DFT results

| compound | case | functional | proportion of Ba 6s character in the extra electron's orbital in the optimised anion structure [%] | excess-electron orbital weight outside the occupied free-atom shells (relaxed anion) [%] | r_rms (added-electron orbital, anion at its optimized geometry) [Å] |
|---|---|---|---|---|---|
| gaseous BaBr | name: barium monobromide | ωB97M-V//ωB97X-D3(BJ) | 88 | 10 | 3.3 |